Simulation summary

S bound to the Ti vacancy in TiAl (space group P4/mmm) (S coordinated by 4 Ti and 8 Al) was studied in r²SCAN (remark: not checked against measurements; run without spin, though r2SCAN would give the crystal moments), where its interstitial S–vacancy binding energy without zero-point correction (positive = attractive) equals 2.20 eV and its binding energy E_b between the vacancy and the S interstitial (zero-point vibrations included, positive if binding is favourable) equals 2.24 eV. Within r²SCAN, S trapped at a vacancy of Ni in NiSi (space group Pnma) (S next to 4 Si and 1 Ni) (remark: not checked against measurements) is found to have an interstitial S–vacancy binding energy without zero-point correction (positive = attractive) of 2.08 eV and a binding energy E_b between the vacancy and the S interstitial (zero-point vibrations included, positive if binding is favourable) of 2.08 eV. Within r²SCAN, S bound to the Si vacancy in RuSi (space group Pm3̄m) (S coordinated by 8 Ru and 5 Si) (remark: not checked against measurements; the small cell strains the interstitial, raising its energy) is found to have an interstitial S–vacancy binding energy without zero-point correction (positive = attractive) of 4.29 eV and a binding energy E_b between the vacancy and the S interstitial (zero-point vibrations included, positive if binding is favourable) of 4.32 eV. S bound to the Al vacancy in CuAl₂ (space group I4/mcm) (S coordinated by 4 Al and 2 Cu) was studied in r²SCAN+rVV10 on rescaled r²SCAN geometries (remark: not checked against measurements), where its interstitial S–vacancy binding energy without zero-point correction (positive = attractive) equals 1.38 eV and its energy released when the vacancy captures an interstitial S atom (positive if exothermic, with r²SCAN zero-point correction) equals 1.39 eV. The S–vacancy complex in Pd (space group Fm3̄m) (nearest neighbors of S: 8 Pd) was studied in r²SCAN (remark: not checked against measurements; run without spin, though r2SCAN would give the crystal moments), where its interstitial S–vacancy binding energy without zero-point correction (positive = attractive) equals 1.30 eV and its binding energy E_b between the vacancy and the S interstitial (zero-point vibrations included, positive if binding is favourable) equals 1.34 eV. S bound to the Ir vacancy in IrAl (space group Pm3̄m) (S coordinated by 8 Al and 1 Ir) was studied in r²SCAN+rVV10 on rescaled r²SCAN geometries (remark: not checked against measurements; the real crystal is probably full of vacancies, unlike this ideal one; the small cell strains the interstitial, raising its energy), where its interstitial S–vacancy binding energy without zero-point correction (positive = attractive) equals 3.80 eV and its energy released when the vacancy captures an interstitial S atom (positive if exothermic, with r²SCAN zero-point correction) equals 3.83 eV. Within RPBE on rescaled r²SCAN geometries, S bound to the Ti vacancy in TiSi₂ (space group Fddd) (4 Ti and 6 Si neighbouring S, after migration of one Si from its own sublattice to that of Ti) (remark: not checked against measurements) is found to have an interstitial S–vacancy binding energy without zero-point correction (positive = attractive) of 2.29 eV and an energy released when the vacancy captures an interstitial S atom (positive if exothermic, with r²SCAN zero-point correction) of 2.29 eV.